Computed values

Mg2Cd2S3Se (R3m), neutral Mg vacancy (next to 3 S and 1 Se), 32-atom cell | DFT-PBEsol (remark: doubtful) | total spin magnetic moment of the cell 0.248 μ_B | largest single-site spin moment (m_max) 0.099 μ_B
Ba4Zr3O10 (I4/mmm), Na substituting for Ba (9-fold site), 1 in 8 | DFT-r2SCAN | total spin magnetic moment of the cell 0.998 μ_B | largest single-site spin moment (m_max) 0.106 μ_B
Bi2Ca2CsRb (P4mm, #99), neutral bismuth monovacancy (site 1 of 2), 24 atoms/cell | DFT-PBEsol | total spin magnetic moment of the cell 1 μ_B | largest single-site spin moment (m_max) 0.037 μ_B
stannite Cu2ZnSiTe4 (I-42m), Mo substituting for Si, 1 in 5 | TASK | total spin magnetic moment of the cell 2 μ_B | largest single-site spin moment (m_max) 2.087 μ_B
CuInPd2 (P4/mmm, #123), cobalt substitutional on copper, 1 in every 8 substituted | DFT-PBEsol | total spin magnetic moment of the cell 1.768 μ_B | largest single-site spin moment (m_max) 1.693 μ_B
Ge2O8ScTa (I-4, #82), molybdenum substitutional on tantalum, 1 in every 4 substituted | DFT-r2SCAN | total spin magnetic moment of the cell 1 μ_B | largest single-site spin moment (m_max) 0.685 μ_B
Ni2O4Si (Fd-3m, #227), silver substitutional on silicon, 1 in every 4 substituted | vdW-DF-cx | total spin magnetic moment of the cell 12.97 μ_B | largest single-site spin moment (m_max) 1.494 μ_B
Cd2SSe4Zn3 (R3m, #160), neutral cadmium monovacancy (next to 4 Se), 30 atoms/cell | BEEF-vdW (remark: doubtful: the moment doesn't fit the electron count, so bands are partly filled on this k-mesh) | total spin magnetic moment of the cell 0.531 μ_B | largest single-site spin moment (m_max) 0.079 μ_B